DFT results

We ran GGA-PBEsol on V4InGaC2 in P-6m2 (3 + 3 superlattice) and found that its computed band gap is 0.0 eV.